formula & system & functional & remark & result \\
\hline
the gas-phase reaction SiH3OC(CF3)(CHC(CF3)(O)) → Hhfac + SiH2 & Hhfac: hexafluoroacetylacetone (enol) & PBE0-D3(BJ) & not checked against measurements & Δ_rH(298 K) 275.8 kJ/mol; reaction entropy at 298 K and 1 bar 156 J/(mol K) \\
gas-phase reaction Zr(NMe2)3(NiPr2) → ZrH(NMe2)3 + iPrN=CMe2 & - & ωB97M-V//PBE0-D3(BJ) & not checked against measurements & ΔH_rxn at 298 K 168.0 kJ/mol; ΔG (298 K, 1 bar) 109 kJ/mol; ΔG (500 K, 1 bar) 67 kJ/mol; ΔG (700 K, 1 bar) 25 kJ/mol \\
gas-phase ligand exchange Pt(CH3)2(cod) + BH3 → PtH(CH3)(cod) + BH2CH3 & cod: 1,5-cyclooctadiene & PBE0-D3(BJ)//ωB97X-D3(BJ) & not checked against measurements & Δ_rH(298 K) -54.9 kJ/mol \\
the gas-phase reaction Si(NEt2)4 + HF → SiF(NEt2)3 + HNEt2 & - & PBE0-D3(BJ) & not checked against measurements & ΔH_rxn at 298 K -101.2 kJ/mol; reaction entropy at 298 K and 1 bar 76 J/(mol K) \\
gas-phase reaction cyclo[C(CH3)(SiCl3)CHCHCHCH] → cyclo[C(CH2)CHCHCHCH] + SiHCl3 & - & r²SCAN+rVV10//PBE0-D3(BJ) & not checked against measurements & Δ_rH(298 K) 134.0 kJ/mol \\
gas-phase reaction CdMe2 + H2O → CdMe(OH) + CH4 & - & CCSD(T)//PBE0-D3(BJ) & not checked against measurements & ΔH_rxn at 298 K -40.5 kJ/mol \\
the gas-phase reaction Ga(Me-amd)3 + H2O → Ga(OH)(Me-amd)2 + HMe-amd & Me-amd: N,N'-dimethylacetamidinato & r²SCAN-D4//PBE0-D3(BJ) & not checked against measurements & ΔH_rxn at 298 K 3.6 kJ/mol \\
oxidative addition reaction Pt(CH₃)₂ + Si₂H₆ → Pt(SiH₃)₂(CH₃)₂ in the gas phase & - & PBE0-D3(BJ)//ωB97X-D3(BJ) & the same calculation in ωB97M-V missed its lab check on transition metals' reaction enthalpies; a species has a lower, rearranged form & Δ_rH(298 K) -158.6 kJ/mol \\
gas-phase reaction WHBr3 → WBr2 + HBr & - & ωB97M(2)//PBE0-D3(BJ) & not checked against measurements; a ground state's spin is unsure & ΔH_rxn at 298 K 284.0 kJ/mol \\
gas-phase reaction Hf(nPr)(OMe)3 → HfH(OMe)3 + propene & - & PBE0-D3(BJ) & not checked against measurements & ΔH_rxn at 298 K 116.8 kJ/mol; reaction entropy at 298 K and 1 bar 159 J/(mol K) \\
gas-phase reaction MoCl5 + Si(O)(OSiH3)2 → Mo(OSiCl(OSiH3)2)Cl4 & second reactant: a molecular model of a silanone, which is an Si=O; surface modeled: silica & r²SCAN-D4//ωB97X-D3(BJ) & not checked against measurements & Δ_rH(298 K) -311.8 kJ/mol \\
gas-phase reaction Al(CH3CH2CH2CH2)(CH3)2 → Al(CH3)2 + CH3CH2CH2CH2 & - & ωB97M(2)//PBE0-D3(BJ) & not checked against measurements & Δ_rH(298 K) 335.1 kJ/mol \\
the gas-phase ligand exchange Ir(CH2CHCH2)(CO)3 + Al(CH3)3 → Ir(CH3)(CO)3 + Al(CH2CHCH2)(CH3)2 & - & ωB97M-V//ωB97X-D3(BJ) & not checked against measurements & Δ_rH(298 K) 47.2 kJ/mol; reaction free energy ΔG at 100 °C and 1 bar 36.5 kJ/mol; reaction free energy ΔG at 200 °C and 1 bar 33.2 kJ/mol; reaction free energy ΔG at 300 °C and 1 bar 29.8 kJ/mol; reaction free energy ΔG at 400 °C and 1 bar 26.4 kJ/mol \\
the gas-phase silylation TaBr5 + SiH4 → Ta(SiH3)Br4 + HBr & - & ωB97M-V//ωB97X-D3(BJ) & not checked against measurements & Δ_rH(298 K) 108.8 kJ/mol; reaction free energy ΔG at 100 °C and 1 bar 102.7 kJ/mol; reaction free energy ΔG at 200 °C and 1 bar 101.2 kJ/mol; reaction free energy ΔG at 300 °C and 1 bar 99.5 kJ/mol; reaction free energy ΔG at 400 °C and 1 bar 97.8 kJ/mol \\
gas-phase reaction Ru(dmpd)2 → Ru(dmpd) + dmpd & dmpd: 2,4-dimethylpentadienyl & PBE0-D3(BJ) & not checked against measurements & Δ_rH(298 K) 436.3 kJ/mol; reaction entropy at 298 K and 1 bar 243 J/(mol K) \\
gas-phase reaction InMe2Cl + HF → InMeFCl + CH4 & - & CCSD(T)//PBE0-D3(BJ) & not checked against measurements & ΔH_rxn at 298 K -75.2 kJ/mol \\